Computed values

## TaAsO5 (Pnma), +2.4% shear strain between [100] and [001]
PET-MAD-S 1.6 (machine-learned potential) results
strain energy Es: 0.805 meV/atom
τ: 0.841 GPa